First-principles data

PBEsol+D3(BJ) predicts that PbCl4 (C2/c) (remark: without LO-TO splitting) has a highest Γ-point phonon frequency of 322 cm^-1.
r2SCAN meta-GGA predicts that NaLiAu2F8 (C2/m) (remark: without LO-TO splitting) has a highest Γ-point phonon frequency of 605 cm^-1.
r2SCAN meta-GGA gives ThLiNSe (R-3m) (+4.5% shear strain between [11-20] and [1-100]) (remark: without LO-TO splitting) a highest Γ-point phonon frequency of 567 cm^-1.
PET-OMAD-S+D3(BJ) (machine-learned potential) gives Ta2HfO7 (Pa-3) (remark: without LO-TO splitting) a highest Γ-point phonon frequency of 1010 cm^-1.
SOGGA gives PtIn4 (Pm-3m) (remark: without LO-TO splitting) a highest Γ-point phonon frequency of 250 cm^-1.
PET-OMAD-S (machine-learned potential) predicts that ZnPb6S2Se5 (R3m) (remark: without LO-TO splitting) has a highest Γ-point phonon frequency of 239 cm^-1.
r2SCAN meta-GGA predicts that SrMgS2O8 (R-3) (remark: without LO-TO splitting) has a highest Γ-point phonon frequency of 1178 cm^-1.
PET-MAD-S 1.6 (machine-learned potential) predicts that Ge4Sn2S4TeSe (Cm) (-0.5% biaxial strain in the (001) plane) (remark: doubtful: it relaxed to a cell whose proportions differ from the given one's by over 8%; without LO-TO splitting) has a highest Γ-point phonon frequency of 271 cm^-1.
DFT (PBEsol) predicts that SnNiCdSe4 (I-4) (on the lattice of CdZnSnSe4) (remark: without LO-TO splitting) has a highest Γ-point phonon frequency of 233 cm^-1.
HSE06 hybrid DFT predicts that Be2Li3NaS4 (Cm) (remark: without LO-TO splitting) has a highest Γ-point phonon frequency of 607 cm^-1.
DFT (PBEsol) gives Cu2HgIn2Se3S2 (Cm) (remark: without LO-TO splitting) a highest Γ-point phonon frequency of 312 cm^-1.
DFT (PBEsol) gives MoTiCSi (Pmm2) (remark: without LO-TO splitting) a highest Γ-point phonon frequency of 748 cm^-1.
r2SCAN meta-GGA gives Zn3MgSTe3 (R3m) (on the lattice of CdZn3STe3) (remark: without LO-TO splitting) a highest Γ-point phonon frequency of 318 cm^-1.
PET-OMat-S (machine-learned potential) predicts that EuOH (R-3m) (-1.5% biaxial strain in the (0001) plane) (remark: without LO-TO splitting) has a highest Γ-point phonon frequency of 866 cm^-1.
DFT (PBEsol) predicts that MgBaPH (P63mc) (-3% biaxial strain in the (0001) plane) (remark: without LO-TO splitting) has a highest Γ-point phonon frequency of 1170 cm^-1.
DFT (PBEsol) predicts that GaBa5 (P4/mmm) (remark: without LO-TO splitting) has a highest Γ-point phonon frequency of 99 cm^-1.